DFT results

## ordered Zr0.5Ti0.5O2 [#115], under 2 GPa pressure
DFT-PBEsol results
lattice constant a: 3.471 Å
lattice constant c: 5.121 Å
density: 5.465 g/cm³
mean distance to the nearest neighbour: 1.981 Å
shortest distance from Zr to its first shell of neighbours: 2.011 Å
longest distance from Zr to its first shell of neighbours: 2.011 Å
observed: Zr0.5Ti0.5O2 (orthorhombic, Pbcn) at ambient pressure: density 5.15 g/cm³ (theoretical density from unit cell)